Computed values

[an independent-particle absorption spectrum (r2SCAN, shifted to HSE06's gap)] Hg2GeO4 (Pnma), gap: HSE06, wavelength: 589, thickness: 500: calculated absorption onset relative to the band gap = 0.28 eV, 589 nm refractive index = 2.36, optical birefringence at 589 nm = 0.306